| Crystal | Symmetry | Case | Theory | Remark | Result |
|---|---|---|---|---|---|
| single Sn adatom on Cl-terminated Si(111) (one Cl per surface Si atom) | - | - | PBEsol | the same calculation in r2SCAN+rVV10 missed its lab check on metal adatoms; the adatom is metastable, as it's lower once it enters or rearranges the surface | adsorption energy relative to the free atom (negative = bound) -1.392 eV |
| unsupported (101) nanosheet comprising 5 cationic layers of orthorhombic Pbcn-ZrO$_2$ | - | indexed on a 5.0 × 5.6 × 5.2 Å cell, bare | r2SCAN on r2SCAN+rVV10 geometries | not checked against measurements; the Pbcn crystal isn't quite a minimum; it may have no barrier to the lower form; only metastable | surface energy (mean of both faces) 1.58 J m⁻²; magnitude of the vacuum-level offset between the two faces 0.38 eV |
| wurtzite AlN | P63mc | B on Al's site next to Si on Al's site, charge -1 | r2SCAN | - | Al Bader charge (one atom, 2.9 Å from the defect center) 2.40 e; Al Bader charge (one atom, 3.1 Å from the defect center) 2.39 e; N Bader charge (one atom, 3.4 Å from the defect center) -2.39 e; Al Bader charge (one atom, 3.6 Å from the defect center) 2.39 e; N Bader charge (one atom, 3.7 Å from the defect center) -2.39 e; Al Bader charge (one atom, 3.8 Å from the defect center) 2.39 e |
| gaseous ZrFCl | - | name: chlorofluorozirconium | G0W0@ωB97X-D3(BJ)//ωB97X-D3(BJ) | not checked against measurements | binding energy of the occupied level numbered 7 from the HOMO, degenerate sets counted once 24.2 eV; binding energy of the occupied level numbered 8 from the HOMO, degenerate sets counted once 34.5 eV; binding energy of the occupied level numbered 9 from the HOMO, degenerate sets counted once 37.1 eV; binding energy of the occupied level numbered 10 from the HOMO, degenerate sets counted once 38.3 eV; binding energy of the occupied level numbered 11 from the HOMO, degenerate sets counted once 39.0 eV |
| Mg_Hf substitutional defect in the TiN(001)/m-HfO$_2$(010)/TiN(001) heterostructure with 7.5 O/nm² in excess | - | 3.1 Å from the electrode's outer plane at interface 1, in the monoclinic HfO2, at a site bonded to 7 O, 9.4×10¹³ per cm² | HSE06 | one site in one model; includes a wider rearrangement of the stack; far spins add noise; a hybrid's energy for a metal is a doubtful reference; not checked against measurements | formation energy at the electrode Fermi level, referenced to hcp Mg and hcp Hf 3.09 eV |
| H interstitial in an amorphous In-Ta mixed oxide (In:Ta = 5:1 by moles of metal) | - | mean over sites | HISS + transition-state theory with r2SCAN prefactors | a learned potential made the glass; not checked against measurements | log10 of the proton hop rate (s⁻¹) to another O, lowest-barrier hop, charge state +1, 100 °C 5.0; log10 of the proton hop rate (s⁻¹) to another O, lowest-barrier hop, charge state +1, 250 °C 7.2 |
| an O vacancy with added N near the interface of amorphous Al2O3 on amorphous InGaZnO4 | - | 0.7 Å into the amorphous InGaZnO4 from interface 2 | r2SCAN | one site in one model; a lower structure may be missing; the passivant doesn't stay bonded at the defect; includes a wider rearrangement of the stack; an unsure charge correction; its depth differs with its charge; not checked against measurements | E$_{bind}$ of N (isolated-atom reference, positive = stable against loss of the atom), E$_F$ at the amorphous InGaZnO$_4$ VBM 5.19 eV; binding energy of N relative to a free N atom (positive if bound), Fermi level at midgap of amorphous InGaZnO$_4$ 2.92 eV |
| Sr$_5$Sn$_4$O$_{13}$ | Cmc2$_1$, no. 36 | - | DD-PBE0 on r2SCAN+rVV10 geometries | - | calculated bandgap 4.43 eV |
| an α-In2Se3-type monolayer of Ga2SSe2 (Se-Ga-S-Ga-Se from the bottom) | - | relaxed from a polar start, fourfold metal below and sixfold above | r2SCAN+rVV10 | not checked against measurements | Ga–S bond distance, Ga coordination number 4 2.20 Å; Ga–Se bond distance, Ga coordination number 4 2.44 Å; Ga–Se bond distance, Ga coordination number 6 2.49 Å; Ga–S bond distance, Ga coordination number 6 2.63 Å |
| HCOOH(ads) → HCOO(ads) + H(ads) on Mo(321) at a F precoverage of 10.8 nm⁻² | - | 1.11 nm² cell | harmonic transition-state theory on RPBE//rev-vdW-DF2 | any barrier to entering the layer is left out | base-10 logarithm of the reaction probability per incident gas molecule at 300 °C, if not blocked by the layer -12.6 |
| magnesium oxide | - | Ti replacing Mg next to Na replacing Mg, in its lowest form at each charge | r2SCAN | the supercell may bias an open shell's anisotropy; not checked against measurements | lowest (most negative or least positive) strain derivative of the formation energy among defect orientations, (001) biaxial tension, charge state -1, Fermi level at the valence band maximum -141 meV/%; upper bound over defect orientations of the formation energy change per unit tensile biaxial strain in the (001) plane, charge -1, Fermi level at VBM -101 meV/%; strain derivative of the defect formation energy for uniaxial stress along [110] (tensile strain positive), charge state -1, E$_F$ at the VBM, minimum over defect orientations -67 meV/%; max ∂E$_{form}$/∂ε for [110] uniaxial stress, tension positive, maximum taken over orientations, charge state q = -1, ε$_F$ = VBM -46 meV/% |
| BN | F-43m | vacancy of N next to interstitial H, charge +1, spin 1/2, about C3v symmetry, nucleus: B with 4 N at 1.55 to 1.59 Å, 4.3 Å from the atom with the most spin, mean of 3 alike | r2SCAN on HSE06 geometries | - | ¹¹B quadrupolar coupling constant C$_Q$ 0.49 MHz; integrated spin magnetization in the atom's Voronoi volume 0.008 electrons |